Relaxed structures from a DFT study of interstitial O near the interface of amorphous ZrO2 on amorphous Al2O3

They can include metastable forms and reference structures, such as a clean host or a free molecule. Learned potentials proposed many of the starting structures, and made any amorphous part.

A periodic cell (Al52O159Zr40), relaxed in r2SCAN:
251
Lattice="11 0 0 0 11 0 0 0 23.5601" pbc="T T T"
O 6.495 2.854 0
O 0.657 4.495 0.136
Al 3.269 7.106 0.076
Zr 10.986 6.547 0.151
Zr 1.119 9.433 0.388
Zr 4.577 2.414 0.53
O 9.52 3.073 0.517
O 3.715 5.373 0.544
O 7.073 7.297 0.506
O 2.337 0.121 0.598
Zr 8.012 1.71 0.701
O 10.081 8.301 1.033
Zr 8.025 8.975 1.017
Zr 4.428 9.907 1.143
O 1.654 7.52 1.27
O 4.341 7.758 1.441
O 8.593 10.944 1.461
O 0.818 1.912 1.647
O 7.381 5.038 1.617
O 6.268 9.815 1.788
Zr 5.324 5.819 1.924
O 4.278 1.135 2.013
O 4.958 3.716 2.09
Zr 10.932 3.773 2.134
O 10.18 5.866 2.11
O 0.784 9.77 2.402
O 6.886 1.582 2.548
Zr 2.065 0.611 2.779
O 3.337 9.87 2.797
Zr 10.572 8.042 3.049
O 1.561 4.28 3.052
O 8.467 8.917 3.096
Zr 2.888 7.916 3.303
Zr 8.251 5.335 3.422
O 3.862 6.146 3.39
O 6.572 6.695 3.423
Zr 7.41 10.793 3.456
Zr 5.172 2.364 3.65
O 9.468 3.616 3.599
O 1.178 7.029 3.94
O 3.279 1.593 4.15
O 9.06 0.74 4.211
O 6.918 3.906 4.237
O 9.353 6.951 4.401
O 0.961 0.744 4.472
O 6.033 9.572 4.474
Zr 2.602 4.952 4.588
O 4.37 3.914 4.726
Zr 7.433 7.95 4.885
Zr 8.357 2.507 5.049
O 10.88 8.962 4.952
O 6.487 1.426 5.139
O 3.383 8.381 5.194
Zr 10.396 10.828 5.531
O 1.761 3.38 5.645
O 8.455 9.669 5.646
O 7.508 5.97 5.71
Zr 2.325 1.405 6.002
Zr 5.795 4.775 6.003
Zr 10.902 7.145 6.054
O 1.599 5.909 6.17
Zr 4.756 9.451 6.16
O 4.151 0.421 6.299
O 10.041 1.964 6.295
O 10.185 5.178 6.301
O 4.168 5.939 6.48
O 7.716 3.453 6.738
O 6.487 8.307 6.673
O 1.298 10.847 6.776
O 4.86 3.263 7.204
Zr 0.728 4.129 7.232
Zr 5.753 1.423 7.459
Zr 8.484 5.256 7.549
O 1.082 8.09 7.451
O 7.783 0.808 7.648
O 9.355 7.335 7.65
Zr 7.812 9.691 7.586
O 9.926 10.46 7.587
Zr 2.87 6.915 7.691
O 1.583 2.328 7.925
O 5.822 10.36 7.932
O 6.422 5.306 7.989
O 3.746 8.761 7.985
Zr 9.547 1.622 8.267
O 10.007 3.745 8.441
Zr 0.751 9.877 8.468
O 1.537 5.463 8.558
O 3.994 1.02 8.884
Zr 5.095 4.229 9.048
O 6.184 2.429 9.238
O 4.097 6.074 9.438
O 0.009 0.752 9.529
O 8.407 9.305 9.502
O 8.598 5.599 9.582
Zr 4.319 10.065 9.552
Zr 2.258 1.791 9.799
O 3.216 3.659 9.795
O 2.2 10.445 9.835
Zr 9.478 7.461 9.911
O 8.935 2.185 10.14
O 0.07 8.724 10.055
O 5.803 8.516 10.161
O 2.298 7.431 10.295
Zr 2.119 5.358 10.509
O 0.825 3.72 10.643
Zr 9.613 4.07 10.63
O 5.85 10.976 10.683
Zr 5.648 1.909 11.141
O 5.605 4.065 11.086
O 10.672 6.081 11.093
Zr 4.499 7.288 11.087
Zr 7.298 9.634 11.197
Zr 10.193 0.867 11.474
O 3.727 1.603 11.463
O 3.699 9.14 11.464
O 8.474 7.865 11.603
Zr 1.581 8.969 11.584
O 1.303 1.452 11.77
O 8.222 0.362 11.948
O 8.259 4.476 12.152
O 3.269 5.929 12.206
O 6.193 6.585 12.21
O 10.19 2.747 12.284
Al 6.538 4.853 12.292
O 10.957 10.12 12.294
Al 0.9 3.189 12.373
Al 2.756 1.236 12.927
Al 10.795 6.299 12.871
O 6.481 2.125 12.971
O 1.155 7.474 13.029
Al 7.575 7.366 13.125
O 0.712 4.805 13.203
O 6.981 9.117 13.169
O 2.131 10.474 13.389
Al 8.122 1.354 13.535
O 2.246 2.92 13.544
O 9.13 6.335 13.688
Al 2.772 6.596 13.811
O 4.253 0.658 13.852
O 9.832 0.754 13.861
Al 0.342 10.687 14.049
Al 8.427 4.57 14.142
O 6.642 4.651 14.052
O 3.57 8.195 14.136
Al 5.633 1.536 14.444
Al 3.59 10.016 14.429
O 8.662 2.837 14.467
O 7.049 0.472 14.733
O 4.402 5.883 14.661
Al 1.553 4.083 14.846
Al 6.873 9.7 14.844
O 6.795 7.332 14.905
O 0.884 1.204 15.061
Al 10.246 2.135 15.083
Al 4.929 7.55 15.183
Al 5.422 4.64 15.309
O 1.972 5.825 15.253
O 5.198 9.5 15.429
O 10.839 9.636 15.368
O 10.85 3.842 15.479
O 5.229 2.855 15.558
O 8.256 9.176 15.814
O 8.443 5.22 15.961
O 3.038 10.753 15.959
Al 8.226 7.308 16.076
Al 2.2 1.317 16.234
O 2.396 3.178 16.18
O 10.005 7.081 16.371
O 9.678 1.232 16.497
Al 9.354 10.426 16.509
Al 10.255 5.19 16.605
Al 0.087 8.453 16.657
O 4.339 7.373 16.85
Al 2.267 6.237 16.995
O 5.86 4.899 17.067
Al 4.361 10.298 17.158
O 5.28 0.757 17.337
Al 5.507 2.429 17.322
O 1.653 7.916 17.325
O 7.257 2.853 17.523
Al 7.651 4.665 17.501
O 0.722 5.497 17.542
Al 8.528 1.665 17.729
O 7.376 7.149 17.663
O 10.382 9.696 17.777
O 8.048 10.98 17.76
O 2.481 1.528 17.945
Al 2.527 3.371 17.975
Al 5.635 7.63 17.992
O 9.569 4.378 18.101
O 3.194 5.169 18.08
O 5.583 9.362 18.166
O 3.017 10.064 18.412
O 4.408 3.155 18.591
Al 4.904 4.98 18.642
Al 2.161 8.647 18.864
Al 6.956 10.21 18.86
O 1.138 3.533 19.137
Al 0.128 5.047 19.221
O 7.596 5.111 19.248
O 9.142 2.07 19.306
O 5.311 6.597 19.356
Al 8.022 6.942 19.446
Al 10.723 10.363 19.374
Al 2.704 0.5 19.467
O 9.756 6.816 19.641
O 7.698 8.822 19.673
O 0.87 0.613 19.753
Al 8.786 3.836 19.778
O 0.693 8.966 19.811
O 6.734 0.426 20.184
O 1.135 6.225 20.16
O 3.051 7.922 20.175
Al 0.978 2.296 20.392
O 2.731 2.001 20.48
O 5.313 4.447 20.454
O 9.45 10.745 20.487
Al 3.967 3.202 20.594
Al 0.02 7.539 20.583
Al 8.28 1.273 20.675
O 10.219 4.237 20.75
O 3.79 10.662 20.782
O 7.787 3.025 21.041
Al 2.694 6.302 21.007
Al 5.707 6.104 21.168
O 7.273 6.96 21.161
Al 5.383 0.287 21.424
O 2.958 4.513 21.35
Al 7.265 8.696 21.384
Al 3.961 8.894 21.386
O 5.063 2.214 21.605
O 5.664 9.337 21.656
Al 6.343 3.487 21.847
O 4.301 6.942 21.95
O 0.419 2.4 22.098
Al 9.6 10.596 22.227
O 0.052 8.059 22.288
O 8.671 1.064 22.412
Al 10.274 3.817 22.556
O 6.359 5.112 22.574
O 8.446 9.296 22.552
O 1.918 6.335 22.656
O 6.495 0.343 23.001
O 9.358 5.501 22.955
O 0.114 10.924 23.024
Al 2.423 4.543 23.101
O 3.106 8.912 23.058
O 5.021 0.373 23.295
O 2.704 2.775 23.447
Al 1.247 1.498 23.477
Al 7.695 5.736 23.533

A periodic cell (Al52O159Zr40, charge +2), relaxed in r2SCAN:
251
Lattice="11 0 0 0 11 0 0 0 23.5601" pbc="T T T"
Al 3.291 7.096 0.036
O 0.683 4.468 0.104
Zr 0.026 6.521 0.109
O 6.198 0.092 0.234
Zr 1.18 9.436 0.347
Zr 4.572 2.466 0.516
O 9.552 3.031 0.504
O 3.743 5.349 0.508
O 7.052 7.203 0.516
O 2.339 0.137 0.559
Zr 8.019 1.737 0.742
Zr 4.638 9.941 1.04
O 10.103 8.209 1.087
Zr 8.071 8.825 1.127
O 1.671 7.525 1.193
O 4.398 7.741 1.367
O 8.519 10.884 1.447
O 7.47 4.948 1.539
O 0.85 1.867 1.646
Zr 5.424 5.832 1.843
O 4.396 1.155 1.965
Zr 0.001 3.719 2.125
O 5.06 3.731 2.057
O 10.271 5.781 2.096
O 6.326 9.489 2.061
O 0.887 9.75 2.386
Zr 2.13 0.546 2.725
O 7.066 1.661 2.689
O 3.484 9.897 2.686
Zr 10.802 7.889 3.03
O 1.635 4.196 3.056
Zr 3.125 7.936 3.227
O 8.626 8.957 3.22
Zr 8.341 5.282 3.325
O 4.066 6.144 3.387
O 6.756 6.678 3.355
Zr 7.483 10.766 3.37
Zr 5.223 2.403 3.642
O 9.513 3.512 3.58
O 1.498 6.906 3.711
O 3.356 1.525 4.133
O 6.994 3.957 4.265
O 9.464 6.849 4.344
O 1.009 0.74 4.474
Zr 2.593 5.073 4.538
O 8.978 0.532 4.593
O 4.386 3.92 4.686
O 6.31 9.714 4.694
Zr 7.5 7.917 4.904
O 0.17 8.838 4.863
Zr 8.377 2.502 5.11
O 3.585 8.423 5.149
O 6.415 1.584 5.266
Zr 10.604 10.629 5.489
O 1.857 3.447 5.676
O 7.455 6.043 5.83
Zr 2.407 1.471 5.949
Zr 5.774 4.762 5.968
O 8.948 8.968 5.993
O 1.377 5.989 6.072
Zr 10.552 7.216 6.208
Zr 4.841 9.503 6.245
O 10.123 2.277 6.339
O 4.196 0.478 6.413
O 9.993 5.198 6.356
O 4.018 5.895 6.407
O 7.566 3.46 6.776
O 6.541 8.379 6.76
O 1.456 10.833 6.766
Zr 0.583 4.119 7.1
O 4.796 3.275 7.207
Zr 5.861 1.502 7.407
O 0.94 8.152 7.449
Zr 2.734 6.94 7.509
O 10.079 10.533 7.549
O 7.925 0.808 7.563
Zr 8.345 5.2 7.668
Zr 7.933 9.681 7.654
O 9.303 7.184 7.916
O 1.458 2.322 7.967
O 6.272 5.391 8.016
O 3.668 8.807 7.966
O 5.907 10.441 8.031
Zr 9.695 1.622 8.24
Zr 0.925 9.938 8.433
O 9.919 3.806 8.521
O 1.413 5.495 8.473
Zr 4.981 4.253 9.011
O 4.087 1.103 9.082
O 6.23 2.551 9.225
O 3.818 6.242 9.412
O 0.069 0.657 9.579
O 8.562 9.326 9.564
Zr 4.367 10.062 9.556
O 3.116 3.744 9.745
O 8.41 5.55 9.742
Zr 2.223 1.804 9.828
O 2.271 10.491 9.89
Zr 9.383 7.305 10.007
O 9.004 2.088 10.126
O 1.601 7.705 10.086
O 0.313 8.425 10.125
O 5.903 8.502 10.13
Zr 1.963 5.354 10.396
O 0.813 3.675 10.654
Zr 9.553 3.995 10.666
O 5.761 10.93 10.89
Zr 5.542 1.916 11.037
Zr 4.706 7.168 11.044
O 5.476 4.175 11.061
O 10.645 6.004 11.103
Zr 7.328 9.659 11.24
O 3.682 8.897 11.307
Zr 10.194 0.866 11.491
O 3.646 1.789 11.52
O 8.482 7.88 11.681
O 1.267 1.443 11.829
Zr 1.629 9.006 11.833
O 8.223 0.361 11.956
O 3.091 6.176 12.032
O 8.226 4.392 12.186
O 6.255 6.524 12.225
O 10.172 2.753 12.305
Al 6.517 4.754 12.308
O 10.957 10.094 12.3
Al 0.884 3.199 12.403
O 6.435 2.17 12.874
Al 10.745 6.271 12.903
Al 2.731 1.295 12.967
O 1.051 7.5 13.08
O 0.712 4.823 13.205
Al 7.565 7.351 13.184
O 6.938 9.103 13.177
O 2.127 10.47 13.405
Al 8.088 1.383 13.507
O 2.221 2.953 13.579
O 9.096 6.29 13.691
O 4.228 0.669 13.822
O 9.808 0.759 13.844
Al 2.747 6.609 13.784
O 6.604 4.628 14.071
O 3.521 8.229 14.102
Al 0.296 10.709 14.09
Al 8.386 4.554 14.185
Al 5.598 1.595 14.365
O 8.617 2.823 14.48
O 4.372 5.896 14.545
Al 3.603 10.044 14.46
O 6.992 0.512 14.68
Al 6.84 9.75 14.834
Al 1.517 4.111 14.865
O 6.768 7.302 14.909
O 0.858 1.213 15.053
Al 10.206 2.138 15.091
Al 4.902 7.563 15.148
O 1.962 5.849 15.24
Al 5.362 4.654 15.299
O 5.174 9.501 15.411
O 10.807 9.643 15.39
O 5.175 2.856 15.537
O 10.805 3.853 15.459
O 8.21 9.192 15.796
O 8.408 5.215 15.972
O 3.037 10.801 15.955
Al 8.184 7.325 16.099
Al 2.169 1.344 16.233
O 2.361 3.201 16.177
O 9.961 7.087 16.364
O 9.635 1.219 16.49
Al 9.313 10.418 16.533
Al 10.212 5.194 16.607
Al 0.045 8.451 16.679
O 4.322 7.348 16.805
O 5.822 4.903 17.047
Al 2.235 6.256 16.99
Al 4.318 10.329 17.193
Al 5.471 2.433 17.306
O 1.619 7.925 17.322
O 5.261 0.762 17.401
O 7.22 2.851 17.516
Al 7.615 4.656 17.503
O 0.69 5.503 17.518
Al 8.484 1.654 17.729
O 7.343 7.169 17.672
O 10.323 9.678 17.803
O 8.005 10.968 17.767
O 2.442 1.545 17.933
Al 2.496 3.392 17.964
Al 5.596 7.629 17.975
O 9.551 4.36 18.093
O 3.161 5.194 18.074
O 5.532 9.357 18.174
O 2.949 10.074 18.382
O 4.359 3.171 18.561
Al 4.871 4.993 18.623
Al 2.12 8.652 18.866
Al 6.918 10.194 18.871
O 1.123 3.546 19.118
Al 0.112 5.051 19.206
O 7.586 5.108 19.247
O 9.117 2.036 19.3
O 5.297 6.6 19.343
Al 2.618 0.506 19.435
Al 10.665 10.358 19.404
Al 7.988 6.943 19.459
O 9.724 6.816 19.637
O 0.801 0.632 19.721
O 7.653 8.817 19.707
Al 8.791 3.819 19.76
O 0.666 8.976 19.825
O 1.112 6.236 20.135
O 3.044 7.914 20.143
O 6.71 0.407 20.209
Al 0.929 2.31 20.373
O 5.305 4.442 20.413
O 2.686 1.993 20.466
Al 3.933 3.197 20.519
Al 10.99 7.538 20.576
O 9.417 10.728 20.558
Al 8.267 1.252 20.694
O 10.237 4.206 20.724
O 3.703 10.629 20.726
O 7.821 3.019 21.042
Al 2.682 6.296 20.96
Al 5.693 6.079 21.152
O 7.249 6.951 21.195
Al 5.247 0.314 21.278
O 2.955 4.511 21.3
O 5.071 2.19 21.436
Al 7.229 8.695 21.427
Al 3.949 8.876 21.366
O 5.641 9.408 21.684
Al 6.329 3.453 21.763
O 4.309 6.949 21.919
O 0.386 2.362 22.086
O 0.031 8.045 22.281
Al 9.516 10.569 22.311
O 8.495 0.99 22.457
Al 10.284 3.799 22.539
O 6.336 5.051 22.557
O 1.935 6.321 22.617
O 8.384 9.246 22.648
O 9.384 5.47 22.915
O 3.13 8.913 23.027
O 4.953 0.459 23.104
Al 2.439 4.533 23.058
O 0.05 10.905 23.076
O 6.492 2.721 23.448
O 2.704 2.764 23.405
Al 7.716 5.686 23.449
Al 1.233 1.48 23.458

A periodic cell (Al52O159Zr40, charge -1, net moment 1 μB), relaxed in r2SCAN:
251
Lattice="11 0 0 0 11 0 0 0 23.5601" pbc="T T T"
O 0.703 4.5 0.1
Zr 0.059 6.593 0.075
Al 3.298 7.113 0.059
Zr 4.619 2.174 0.424
Zr 1.217 9.467 0.443
O 9.611 3.088 0.534
O 3.676 5.371 0.537
O 2.374 0.172 0.625
Zr 8.158 1.74 0.835
O 10.358 8.499 0.982
Zr 8.174 8.855 1.081
Zr 4.611 9.886 1.062
O 1.784 7.517 1.204
O 4.45 7.704 1.37
O 8.669 10.919 1.421
O 7.163 5.112 1.528
O 0.864 1.909 1.673
O 6.424 9.756 1.781
O 8.768 6.96 1.944
O 4.426 1.021 2.027
O 4.887 3.604 1.997
Zr 5.163 5.699 1.96
Zr 0.026 3.755 2.132
O 10.576 5.938 2.113
O 0.994 9.696 2.512
O 7.002 1.636 2.607
O 3.473 9.85 2.718
Zr 2.17 0.566 2.787
Zr 10.508 8.015 3.049
O 1.602 4.277 3.101
O 8.564 9.076 3.217
Zr 8.174 5.444 3.322
Zr 2.829 7.992 3.26
O 3.777 6.19 3.4
O 9.436 3.71 3.487
O 6.507 6.742 3.46
Zr 7.44 10.793 3.504
Zr 5.201 2.383 3.606
O 1.152 7.071 3.994
O 3.327 1.598 4.139
O 9.107 0.808 4.18
O 6.87 3.954 4.178
O 1.01 0.748 4.472
O 9.337 6.943 4.455
O 6.024 9.58 4.476
Zr 2.615 5.005 4.645
O 4.375 3.946 4.689
Zr 7.421 7.976 4.9
Zr 8.349 2.569 4.976
O 10.827 8.979 4.986
O 6.515 1.451 5.145
O 3.354 8.453 5.156
Zr 10.398 10.861 5.51
O 1.787 3.393 5.677
O 7.459 6.004 5.741
O 8.392 9.788 5.653
Zr 2.342 1.417 6
Zr 5.786 4.774 6
Zr 10.901 7.159 6.041
Zr 4.74 9.455 6.15
O 1.581 5.918 6.21
O 4.163 0.424 6.281
O 10.014 2.003 6.282
O 10.169 5.191 6.317
O 4.134 5.943 6.468
O 7.684 3.491 6.68
O 6.485 8.331 6.685
O 1.302 10.871 6.788
O 4.834 3.252 7.204
Zr 0.701 4.134 7.237
Zr 5.749 1.425 7.464
Zr 8.454 5.279 7.539
O 1.075 8.095 7.466
Zr 7.8 9.723 7.594
O 9.921 10.481 7.572
O 7.774 0.834 7.704
Zr 2.849 6.91 7.727
O 9.319 7.367 7.653
O 1.519 2.328 7.941
O 5.807 10.373 7.945
O 6.393 5.276 8.014
O 3.74 8.752 7.987
Zr 9.558 1.628 8.259
O 9.972 3.755 8.441
Zr 0.729 9.884 8.457
O 1.512 5.454 8.581
O 3.918 1 8.84
Zr 5.076 4.18 9.068
O 6.125 2.387 9.279
O 4.082 6.047 9.446
O 10.985 0.739 9.546
O 8.41 9.338 9.517
Zr 4.293 10.076 9.55
O 8.583 5.61 9.578
Zr 2.228 1.779 9.794
O 3.187 3.646 9.816
O 2.171 10.427 9.849
Zr 9.461 7.471 9.897
O 0.061 8.715 10.047
O 8.931 2.188 10.139
O 5.79 8.517 10.158
O 2.293 7.422 10.287
Zr 2.099 5.346 10.525
O 0.798 3.71 10.636
Zr 9.603 4.074 10.613
O 5.81 10.97 10.688
O 5.584 4.03 11.121
O 10.664 6.08 11.08
Zr 4.478 7.288 11.073
Zr 7.273 9.638 11.19
Zr 5.658 1.888 11.254
Zr 10.142 0.88 11.487
O 3.722 1.57 11.467
O 3.677 9.131 11.469
O 8.46 7.861 11.591
Zr 1.551 8.976 11.568
O 1.28 1.444 11.767
O 8.149 0.405 11.947
O 8.239 4.458 12.134
O 3.268 5.93 12.212
O 6.181 6.593 12.191
O 10.172 2.758 12.293
Al 6.528 4.867 12.278
O 10.903 10.11 12.285
Al 0.881 3.177 12.364
Al 2.738 1.223 12.924
Al 10.792 6.293 12.856
O 1.143 7.47 13.024
O 6.384 2.056 13.113
Al 7.573 7.357 13.113
O 0.72 4.804 13.179
O 6.989 9.105 13.162
O 2.079 10.455 13.359
O 2.22 2.899 13.539
Al 8.044 1.336 13.574
O 9.13 6.317 13.67
O 9.792 0.749 13.848
Al 2.756 6.592 13.81
O 4.184 0.631 13.907
O 6.657 4.71 14.031
Al 0.293 10.668 14.041
Al 8.427 4.558 14.115
O 3.536 8.189 14.149
Al 3.515 9.988 14.409
O 8.625 2.829 14.477
Al 5.557 1.398 14.703
O 4.393 5.924 14.684
O 7.074 0.399 14.78
Al 1.538 4.05 14.835
Al 6.884 9.637 14.85
O 6.794 7.356 14.913
O 0.841 1.173 15.067
Al 10.207 2.11 15.081
O 1.964 5.791 15.243
Al 4.913 7.576 15.204
Al 5.44 4.69 15.28
O 10.824 3.824 15.443
O 5.188 9.482 15.413
O 10.812 9.621 15.375
O 5.188 2.959 15.501
O 8.256 9.151 15.847
O 8.43 5.22 15.957
O 2.936 10.634 15.956
Al 8.217 7.297 16.106
Al 2.18 1.25 16.221
O 2.353 3.122 16.171
O 10.003 7.061 16.371
O 9.616 1.201 16.498
Al 9.321 10.402 16.546
Al 10.235 5.161 16.586
Al 0.075 8.443 16.661
O 5.201 0.823 16.752
O 4.381 7.462 16.89
O 5.89 4.905 17.045
Al 2.222 6.192 16.987
Al 4.391 10.263 17.066
Al 5.464 2.463 17.218
O 1.647 7.883 17.31
O 7.216 2.785 17.489
Al 7.664 4.578 17.469
O 0.705 5.444 17.519
O 7.385 7.231 17.704
Al 8.493 1.618 17.761
O 10.373 9.685 17.798
O 2.513 1.476 17.928
O 8.04 10.931 17.871
Al 2.534 3.326 17.951
O 3.208 5.135 18.025
Al 5.658 7.706 18.047
O 9.568 4.29 18.054
O 5.654 9.47 18.206
O 3.089 10.043 18.387
O 4.416 3.107 18.533
Al 4.924 4.977 18.601
Al 2.203 8.633 18.828
O 1.151 3.498 19.124
Al 7.066 10.111 19.069
Al 0.128 5.017 19.2
O 7.609 5.069 19.181
O 9.104 2.059 19.322
O 5.307 6.587 19.343
Al 8.046 6.913 19.447
Al 10.725 10.348 19.408
Al 2.716 0.458 19.455
O 9.798 6.736 19.534
O 0.894 0.591 19.744
Al 8.793 3.828 19.77
O 0.724 8.947 19.771
O 7.748 8.738 19.894
O 1.179 6.196 20.089
O 3.079 7.905 20.144
O 6.729 0.419 20.29
Al 1.011 2.27 20.391
O 5.332 4.398 20.385
O 2.766 1.972 20.455
Al 0.036 7.494 20.488
Al 3.995 3.182 20.579
O 9.489 10.8 20.55
Al 8.283 1.28 20.734
O 10.229 4.255 20.732
O 3.782 10.608 20.766
Al 2.719 6.286 20.969
O 7.835 3.044 21.078
Al 5.707 6.017 21.138
O 7.314 6.763 21.108
O 2.985 4.493 21.323
Al 4 8.84 21.378
Al 5.324 0.21 21.46
O 5.071 2.197 21.614
Al 7.273 8.438 21.716
O 5.705 9.302 21.675
Al 6.385 3.423 21.904
O 4.326 6.908 21.913
O 0.423 2.404 22.082
O 10.982 7.979 22.172
Al 9.602 10.64 22.308
O 8.539 1.032 22.49
Al 10.296 3.854 22.55
O 6.312 5.039 22.589
O 1.944 6.338 22.601
O 8.499 9.348 22.634
O 9.365 5.487 23.008
O 3.148 8.913 23.024
O 0.162 10.947 23.04
Al 2.456 4.511 23.076
O 5.154 0.288 23.236
O 2.743 2.742 23.415
Al 1.268 1.507 23.483
O 6.569 2.656 23.548
Al 7.653 5.823 23.482
O 7.105 7.521 23.497
